First-principles data

At the transition-state theory on r²SCAN+rVV10 level, the reaction GeH3SiH3(g) + H* → SiH3* + GeH4(g) (exchange with a surface group; the molecule's Si atom gives one of its own H atoms to the leaving group, and takes the surface's) at a surface Si atom on H-terminated Si(001)-(2×1) (2.36 nm² supercell) (remark: not checked against measurements; a lower path may exist) shows a log10 of the gas-surface reaction rate per available site (s⁻¹) at a reactant partial pressure of 1 Torr and 400 °C of -10.5, a log10 of the gas-surface reaction rate per available site (s⁻¹) at a reactant partial pressure of 1 Torr and 600 °C of -7.4, a log10 of the gas-surface reaction rate per available site (s⁻¹) at a reactant partial pressure of 1 Torr and 800 °C of -5.5, a log10 of the gas-surface reaction rate per available site (s⁻¹) at a reactant partial pressure of 1 Torr and 1000 °C of -4.1, a lg(k/s⁻¹) for passage over the barrier from the adsorbed state at 400 °C of -1.9 and a lg(k/s⁻¹) for passage over the barrier from the adsorbed state at 600 °C of 1.5.
According to transition-state theory on r²SCAN+rVV10, the etch step (*O)3SiCl + HF(g) → (*O)2SiClF + *OH (HF breaking the Si-O back bond) on α-cristobalite SiO2(101) with 4.9 Cl per nm² (1.63 nm² cell) (remark: this method missed its lab check on barriers) has a log10 of the forward rate per vacant site (s⁻¹) from the gas at a reactant partial pressure of 1 Torr and 25 °C of -13.8, a log10 of the forward rate per vacant site (s⁻¹) from the gas at a reactant partial pressure of 1 Torr and 250 °C of -6.9, a log10 of the forward rate per vacant site (s⁻¹) from the gas at a reactant partial pressure of 1 Torr and 600 °C of -3.1, a log10 of the rate constant in s⁻¹ for passage from the adsorbed state through the TS at 25 °C of -8.5, a log10 of the rate constant in s⁻¹ for passage from the adsorbed state through the TS at 250 °C of 0.1 and a log10 of the rate constant in s⁻¹ for passage from the adsorbed state through the TS at 600 °C of 4.7.
According to transition-state theory on HSE06-D3(BJ)//r²SCAN+rVV10, the etch step (*Ge)2GeI2 + HI(g) → (*Ge)GeI3 + *GeH (HI breaking the Ge-Ge back bond; once the site has reacted with 1 HI) on H-Ge(100) surface (2×1, 1 H on each dimer atom) (1.28 nm² surface cell) (remark: r2SCAN+rVV10 missed its lab check on barriers; a lower path may exist) has a log10 of the forward rate per vacant site (s⁻¹) from the gas at a reactant partial pressure of 1 Torr and 25 °C of -12.9, a log10 of the forward rate per vacant site (s⁻¹) from the gas at a reactant partial pressure of 1 Torr and 250 °C of -6.1, a log10 of the forward rate per vacant site (s⁻¹) from the gas at a reactant partial pressure of 1 Torr and 600 °C of -2.4, a log10 of the rate constant in s⁻¹ for passage from the adsorbed state through the TS at 25 °C of -9.0, a log10 of the rate constant in s⁻¹ for passage from the adsorbed state through the TS at 250 °C of 0.1 and a log10 of the rate constant in s⁻¹ for passage from the adsorbed state through the TS at 600 °C of 5.0.